{"compound": "Ti₃VO₈", "space_group": "C222", "method": "r2SCAN+U", "remark": "the magnetic order is undecided", "net magnetic moment μ [μB/atom]": 0.08}
{"compound": "MgGeAsP", "space_group": "I212121", "method": "r2SCAN+rVV10", "volumetric mass density [g/cm³]": 3.64, "energy above the lowest-energy combination of other phases [meV atom⁻¹]": 18, "cohesive energy [eV atom⁻¹]": 3.49}
{"compound": "Cu₂HgGeSe₃S", "space_group": "Cm", "method": "r2SCAN+rVV10", "bulk modulus B [GPa]": 70}
{"compound": "Ca₃Bi₂O(150) slab", "space_group": "Cmcm", "method": "r2SCAN+rVV10", "workfunction [eV]": 3.80}
{"compound": "Na3SbO4", "space_group": "P2/c", "method": "G0W0 with the Bethe-Salpeter equation (from r2SCAN)", "calculated optical band gap (G0W0-BSE) [eV]": 4.49, "G0W0-BSE energy of the first direct exciton [eV]": 4.49, "first singlet exciton binding energy using G0W0 levels [eV]": 0.75}
{"compound": "barium bromate", "space_group": "Fdd2", "method": "DFT-r2SCAN", "volumetric mass density [g/cm³]": 4.00, "energy above the lowest-energy combination of other phases [meV atom⁻¹]": 131, "cohesive energy [eV atom⁻¹]": 3.15}
{"compound": "CdBeGe2N4", "space_group": "I-4", "method": "DFT-HSE06", "calculated band gap [eV]": 2.99}
{"compound": "LaCrTeO₆", "space_group": "P-31c", "method": "DFT-HSE06", "formation energy from the elements [eV atom⁻¹]": -2.23}
{"compound": "Cu₂ZrSn(11-21) slab", "space_group": "P6₃/mmc", "method": "DFT-r2SCAN", "surface energy [J m⁻²]": 1.56}
{"compound": "Ba₆Y₂Ga₄O₁₅", "space_group": "P2/c", "method": "DFT-HSE06", "calculated band gap [eV]": 5.33}
{"compound": "Ti₃Mn₂Rh", "space_group": "P4/mmm", "method": "DFT-r2SCAN", "maximum local magnetic moment [μ_B]": 1.09, "μ_0M [T]": 0.09, "unsigned degree of spin polarisation at E_F [%]": 64}
{"compound": "LiFeAlH₆", "space_group": "P6₃", "method": "DFT-r2SCAN", "ΔE for H₂ release [eV per molecule]": 0.24, "relative mass loss Δm/m_0 for the first H₂ release step [%]": 4.73}